Crystal & System & Theory & Remark & Result \\
\hline
SiGe (F-43m) with Be on 3.12% of the Ge sites (7.3×10²⁰ cm⁻³) & ordered alloy, periodic array of neutral dopants, at the undoped r2SCAN lattice, no spin-orbit coupling & TASK on r2SCAN geometries & not checked against measurements & penetration of the Fermi level into the valence band of the impurity-free host with as many holes in a uniform negative background 0.498 eV \\
SiGe (F-43m) with Be on 1.56% of the Ge sites (3.7×10²⁰ cm⁻³) & ordered alloy, periodic array of neutral dopants, at the undoped r2SCAN lattice, no spin-orbit coupling & TASK on r2SCAN geometries & not checked against measurements & Fermi level depth below the valence band maximum (undoped host, rigid-band approximation, same hole concentration) 0.329 eV; rigid-band DOS at E$_{F}$ of the host at the same p-type carrier concentration 3.6e+21 per eV per cm³ \\